Task: estimate the r2SCAN+rVV10 result for Ge0.27As0.19Te0.54 glass (remark: a learned potential made the glass).
Answer: dens. 5.29 g/cc

Task: estimate the r2SCAN+rVV10 result for La0.69Hf0.18Si0.13O1.655 glass (remark: a learned potential made the glass).
Answer: optical relative permittivity ε_opt 4.05 and total static dielectric constant 22.6